Calculated properties

Within r²SCAN+rVV10, the added Cu atom (originally bonded to 3 Cu) carrying 1 Cl and 1 py (py = pyridine) on Cu(111) carrying one adatom (1.37 nm² slab cell) is found to have an atoms-in-molecules (AIM) Bader charge of Cu of 0.47 e, a summed ligand Bader charge of -0.52 e, a Δz(Cu), outward positive of 0.13 Å, a shortest Cu–surface bond length of 2.46 Å and a residual coordination number of the Cu atom to the surface of 3.